First-principles data

- Ti₂Pt₂Se₃STe₄ (P1, No. 1): MACE-MPA-0 (machine-learned potential) (remark: doubtful: it includes the strain energy of another functional's geometry) energy of mixing from TiPtSe2Te2 and TiPtS2Te2 in the Cm structure -4.272 meV/atom